Computed values

Formula & Case & Functional & Remark & log₁₀ P (gas pressure P in bar) at 25 °C & log₁₀ P (gas pressure P in bar) at 100 °C & log₁₀ P (gas pressure P in bar) at 400 °C \\
\hline
additional N atom in a-Ta$_{50}$Si$_{20}$N$_{30}$ & mean over cells, most stable site half filled in equilibrium with ideal N2 gas & PBEsol on rescaled r2SCAN geometries & not checked against measurements; the glass itself settled at a site, which makes this unsure; a learned potential made the glass & -43.5 & -32.9 & -14.2 \\
additional N atom in a-Mo$_2$C & mean over cells, most stable site half filled in equilibrium with ideal N2 gas & PBEsol on rescaled r2SCAN geometries & not checked against measurements; a most stable site has a host atom moved to another place, and a lower one may have been missed; a cell of the glass isn't fully settled; a learned potential made the glass & -40.8 & -30.8 & -13.0 \\
additional Cl atom in a-Ta$_4$N$_5$ & mean over cells, most stable site half filled in equilibrium with ideal Cl2 gas & RPBE on rescaled r2SCAN geometries & not checked against measurements; a most stable site has a host atom moved to another place, and a lower one may have been missed; a cell of the glass isn't fully settled; a learned potential made the glass & -7.4 & -4.0 & 1.8 \\
additional O atom in a-Mo$_{36}$Si$_{18}$N$_{46}$ & mean over cells, most stable site half filled in equilibrium with ideal triplet O2 gas & PBEsol on rescaled r2SCAN geometries & not checked against measurements; a most stable site has a host atom moved to another place, and a lower one may have been missed; a learned potential made the glass & -100.5 & -78.4 & -39.2 \\
additional He atom in a-Ta$_{36}$Si$_{14}$N$_{50}$ & mean over cells, most stable site half filled in equilibrium with ideal He gas & DFT-r2SCAN & not checked against measurements; a cell of the glass isn't fully settled; the glass itself settled at a site, which makes this unsure; a most stable site has a host atom moved to another place, and a lower one may have been missed; a learned potential made the glass & 18.1 & 15.7 & 11.3 \\
additional Cl atom in a-Ti$_{35}$Si$_{22}$N$_{43}$ & mean over cells, most stable site half filled in equilibrium with ideal Cl2 gas & RPBE on rescaled r2SCAN geometries & not checked against measurements; a site's energy may be too low, if the glass itself settled; a most stable site has a host atom moved to another place, and a lower one may have been missed; the glass itself settled at a site, which makes this unsure; a learned potential made the glass & -27.6 & -20.2 & -7.3 \\